r2SCAN molecular dynamics gives the O primary knock-on atom (PKA) in Si2N2O (sinoite, lattice axes ordered c < b < a, site with 2 bonds to Si, 200-atom cell, 0 K, primary knock-on directed roughly 3° off one of its bonds, towards the atom at its other end, 3° from the nearest bond direction, 84° from the c axis, line passing 0.1 Å from the Si atom 1.6 Å ahead) (remark: the pseudopotentials are a few % off in the closest collision) a greatest kinetic energy of any other atom (after a recoil of 46.9 eV) of 35.3 eV and a greatest kinetic energy of any other atom (after a recoil of 51.4 eV) of 39.1 eV.
r2SCAN molecular dynamics gives the Hf primary knock-on atom (PKA) in HfO2 (monoclinic baddeleyite, a < b < c, β = 99°, bonded to 7 O, 192-atom supercell at 0 K, recoil along [-1 0.71 -0.52], 22° from pointing at a bonded neighbour, impact parameter 0.8 Å to the O atom 4.9 Å ahead) a greatest kinetic energy of any other atom (after a recoil of 11.9 eV) of 1.5 eV, a greatest kinetic energy of any other atom (after a recoil of 17.2 eV) of 2.2 eV, a greatest kinetic energy of any other atom (after a recoil of 20.6 eV) of 2.8 eV, a greatest kinetic energy of any other atom (after a recoil of 24.8 eV) of 3.6 eV, a greatest kinetic energy of any other atom (after a recoil of 29.7 eV) of 4.6 eV and a greatest kinetic energy of any other atom (after a recoil of 32.6 eV) of 5.2 eV.
r2SCAN molecular dynamics gives the Al primary knock-on atom (PKA) in AlF3 (α-AlF3, PKA with 6 F neighbours, 176-atom cell, T = 0 K, launched ~3° off [10-10], 40° off the nearest bond, impact parameter 1.1 Å with the F atom 1.4 Å ahead) a greatest kinetic energy of any other atom (after a recoil of 11.9 eV) of 2.4 eV, a greatest kinetic energy of any other atom (after a recoil of 14.3 eV) of 2.9 eV, a greatest kinetic energy of any other atom (after a recoil of 17.2 eV) of 3.3 eV, a greatest kinetic energy of any other atom (after a recoil of 20.6 eV) of 3.8 eV, a greatest kinetic energy of any other atom (after a recoil of 24.8 eV) of 4.3 eV and a greatest kinetic energy of any other atom (after a recoil of 29.7 eV) of 4.8 eV.
r2SCAN molecular dynamics predicts that the Al primary knock-on atom (PKA) in AlN in P63mc (wurtzite, PKA bonded to 4 N, 192-atom supercell at 0 K, recoil direction [-0.73 1 -0.27 -0.28], 43° from the direction to a bonded neighbor, impact parameter 1.0 Å with the N atom 3.5 Å ahead) has a greatest kinetic energy of any other atom (after a recoil of 88.7 eV) of 25.9 eV.
r2SCAN molecular dynamics predicts that the C primary knock-on atom (PKA) in SiC in F-43m (PKA coordinated by 4 Si, 184-atom supercell, 0 K, recoil direction [-0.2 -1 -0.57], 29° from the direction to a bonded neighbor, impact parameter 0.9 Å with the Si atom 1.6 Å ahead) has a greatest kinetic energy of any other atom (after a recoil of 35.7 eV) of 8.3 eV, a greatest kinetic energy of any other atom (after a recoil of 42.8 eV) of 13.8 eV, a greatest kinetic energy of any other atom (after a recoil of 51.4 eV) of 20.7 eV, a greatest kinetic energy of any other atom (after a recoil of 61.6 eV) of 28.6 eV, a greatest kinetic energy of any other atom (after a recoil of 74 eV) of 35.2 eV and a greatest kinetic energy of any other atom (after a recoil of 81 eV) of 37.1 eV.
r2SCAN molecular dynamics gives the S primary knock-on atom (PKA) in WS2 (2H polytype, 3-fold W-coordinated, 150-atom supercell at 0 K, r2SCAN+rVV10 lattice constants, recoil along [-1 0.04 0.96 0.42], 4° from the nearest bond direction, impact parameter 0.2 Å to the W atom 2.4 Å ahead) a greatest kinetic energy of any other atom (after a recoil of 6.91 eV) of 2.3 eV, a greatest kinetic energy of any other atom (after a recoil of 9.95 eV) of 3.5 eV, a greatest kinetic energy of any other atom (after a recoil of 14.3 eV) of 5.2 eV, a greatest kinetic energy of any other atom (after a recoil of 15.7 eV) of 5.8 eV and a greatest kinetic energy of any other atom (after a recoil of 17.2 eV) of 6.4 eV.